First-principles data

Pd2AgGa, thin (110)-oriented layer, thickness ~8 Å, Li replacing the outermost Ag atoms | r²SCAN | calculated band gap Eg 0.00 eV
FePd2Ni6 (C2/m) | HSE06 | calculated band gap Eg 0.00 eV
Ta3NbSe8 (P-3m1) | HSE12s | calculated band gap Eg 0.00 eV
Sb2InSe4Cl (P-1) | DSH | calculated band gap Eg 1.60 eV
pyrite-type RhO2 | mBEEF | calculated band gap Eg 0.00 eV
TaNb2C3 (100) surface (P4/nmm), thickness t = 4.7 Å | r²SCAN | calculated band gap Eg 0.00 eV
Y4Ni2SiGe3 (Cm) | rVV10 | calculated band gap Eg 0.00 eV
Ag4TeSe2S3 (C2/m) | HSE06 | calculated band gap Eg 0.00 eV
CaMgF4 (P4/mmm) | DD-r²SCANH | calculated band gap Eg 11.74 eV
K2SnBr4 (110) surface (C2/m), thickness t = 8.1 Å | HSE06 | calculated band gap Eg 3.92 eV
Ta8Rh (I4/mmm) | HSEsol | calculated band gap Eg 0.00 eV
Fe2CoNi3 (010) surface (Cmmm), thickness t = 10.4 Å | r²SCAN+rVV10 | calculated band gap Eg 0.00 eV
CaMgY2 (110) surface (P4/mmm), thickness t = 5.3 Å | HSE12s | calculated band gap Eg 0.00 eV
V2IrC (11-20) surface (R3m), thickness t = 7.1 Å | HSEsol | calculated band gap Eg 0.00 eV
ThZrTiO6 (Cm) | DSH | calculated band gap Eg 6.39 eV
CsMnBiCl6 (11-20) surface (P312), thickness t = 3.4 Å | HISS | calculated band gap Eg 3.97 eV
Tl2In2ZrTe4 (P-1) | SCAN0 | calculated band gap Eg 1.22 eV
Ta5Rh (P4/mmm) | r²SCAN+D3(BJ)-ATM | calculated band gap Eg 0.00 eV
In2Al3P3As2 (Cm), (010) surface, 8.1 Å film | r²SCAN | calculated band gap Eg 1.62 eV
Ba5Ga2Bi5 (110) surface (C2/m), thickness t = 4.5 Å | PBEsol | calculated band gap Eg 0.00 eV
Hf3S3Se2Te (R3) | HSE06+D3 | calculated band gap Eg 1.04 eV
MgYNi2Ga2 (P-3m1) | r²SCAN | calculated band gap Eg 0.00 eV
RbLi2YCl6 (11-20) surface (R-3), thickness t = 13.0 Å | HISS | calculated band gap Eg 6.75 eV
Ag4Al5 (001) surface (P-1), thickness t = 13.5 Å | HSEsol | calculated band gap Eg 0.00 eV
Lu2W3O12 (C2/c) | B1WC | calculated band gap Eg 5.01 eV
LiC2HO2 (P-1) | HSE12 | calculated band gap Eg 4.98 eV
VIr2Zn (P4/mmm), (110) surface, 9.9 Å film | PBEsol | calculated band gap Eg 0.00 eV
Cu2Sb3 (10-11) surface (R-3c), thickness t = 5.6 Å | PBEsol | calculated band gap Eg 0.00 eV
ZrNbNiSi2 (100) surface (C2/m), thickness t = 8.7 Å | r²SCAN | calculated band gap Eg 0.00 eV
RbGeSbBr6 (11-20) surface (P312), thickness t = 3.6 Å | PBEsol | calculated band gap Eg 2.26 eV
Ca2O2Cl3 (C2/m), (010) surface, 4.0 Å film | HSE06 | calculated band gap Eg 0.00 eV
BaFeO6I (11-20) surface (P312), thickness t = 7.9 Å | HSE06 (remark: not the ground state) | calculated band gap Eg 1.60 eV